compound & system & method & remark & result \\
\hline
H2Se adsorbed on Si(100)-(2×1), with one Cl on each dimer atom & coverage 0.85 per nm², intact & r2SCAN+rVV10 & - & deformation energy of the substrate 0.00 eV; energy cost of distorting the adsorbate from its free geometry to its adsorbed geometry 0.00 eV; adsorbate-slab interaction energy, excluding deformation energies -0.17 eV; dispersion component of the adsorption energy from the nonlocal correlation functional -0.10 eV; ΔZPVE upon adsorption 0.03 eV; top harmonic vibrational wavenumber of the adsorbate 2439 cm^-1 \\
Br adsorbed on clean Mo(110), coverage 14.3 nm⁻² & reaction Br(g) → Br(surface), 0.84 nm² supercell & RPBE//r2SCAN+rVV10 & r2SCAN+rVV10 missed its lab check; a rebuilt layer, which a real surface needn't reach & mean ΔE_rxn from zero up to this coverage -2.22 eV \\
aqueous hydrolysis of the silicon–nitrogen bond by H2O in silicon nitride modeled as the Si(NH2)2F-NHSiH3 cluster & in neat water with 4 additional explicit waters, associative route & PBE0-D3(BJ)/SMD//B3LYP-D4 & this method missed its lab check & ΔG of adduct intermediate IM4 with respect to the separate reactants at 25 °C 25.2 kJ/mol; G(fifth intermediate, adduct) − G(separated reactants) at 25 °C 9.4 kJ/mol; G_rel of the 6th TS (Si–N bond scission, T = 25 °C, zero at separated reactants) 21.3 kJ/mol; G_rel of the product complex (25 °C, reference: infinitely separated reactants) -57.3 kJ/mol \\
hydrogenated amorphous SiCN with 39 atomic percent hydrogen (simulated as Si36N22C28H54) & reaction Si-CH3 + H2S → Si-SH + CH4 of one molecule with one Si-CH3 bond, attack on Si bonded to 1 N and 3 C, cleaving one 1.88 Å bond to C that carries 3 H and 1 Si, at 106°, 112° and 116° to that bond, site chosen for low TS energy & transition-state theory on r2SCAN+rVV10 & not checked against measurements; the glass is a bond-switching model; no tunnelling or back reaction & log10 of the pre-exponential factor in s⁻¹ at 25 °C, including the zero-point contribution 12.1; decadic logarithm of the rate coefficient in s⁻¹ for a molecule in the site neighbouring the bond at 400 °C -2.8; common logarithm of the rate per bond in s⁻¹ at sorption equilibrium with 1 bar of gas at 400 °C -6.5; log10 of the pre-exponential factor in s⁻¹ at 400 °C, including the zero-point contribution 12.0; decadic logarithm of the rate coefficient in s⁻¹ for a molecule in the site neighbouring the bond at 900 °C 3.5; common logarithm of the rate per bond in s⁻¹ at sorption equilibrium with 1 bar of gas at 900 °C -1.1 \\